With r²SCAN, we obtain for Zr2HfTiSi4 in Pm, monoclinic (periodic 1/1 multilayer) an average bond length from Ti to its 7 closest atoms of 2.694 Å and an average bond length from Hf to its 7 closest atoms of 2.717 Å.